Computed values

(10-10) Zr3AsTe3 surface (space group P63/m) by PBEsol => surface energy σ 0.69 J m⁻²
(10-10) Cd5Bi3O12 surface (space group P-62m) by r2SCAN => work function φ 5.52 eV